First-principles data

- Ca3 Cl2 Cu2 O4 in I4/mmm, (100) plane strained biaxially by +1%: PET-OMat-S (machine-learned potential) atomic volume 15.1 Å3/atom
- CaGe4O9 in C2: MACE-MPA-0 (machine-learned potential) atomic volume 12.6 Å3/atom